Calculations on the band of the O-H stretch of OH bonded to B and Hf (mixed with the O-H stretch of weakly hydrogen-bonded OH bonded to Si; one mode per cell) at the reacting site after the step B-O-H* + HfCl4 → B-O-HfCl3* + HCl (earlier: BCl3 binds at O-H and loses Cl as HCl, then H2O replaces the grafted group's Cl with OH, releasing HCl (twice)) on α-cristobalite SiO2(101) with 4.9 single silanols per nm² (1.6 nm² cell) with rev-vdW-DF2 (remark: not checked against measurements; the product may have lower forms) yield an infrared intensity (per cell, field normal to the surface) of 11 km/mol.